crystal, space group, functional, result
CrSb3O6, R3m, r²SCAN+U, largest atomic moment 2.33 μB; magnetisation 0.00 T; lead of parallel spins over the best other order -1 meV per magnetic atom
K2VBr4F2, I4/mmm, r²SCAN+U, volume 27.2 Å³ per atom